Calculated properties

| crystal | system | functional | remark | stable charge state at the a-In2O3 VBM [e] | equilibrium charge state at EF = EC in a-In2O3 [e] |
|---|---|---|---|---|---|
| Ti on In's site with added H near the interface of amorphous HfO2 on amorphous In2O3 | 3.0 Å into the amorphous In2O3 from interface 1 | HSE06 | one site in one model; shallow levels aren't counted | 4 | 2 |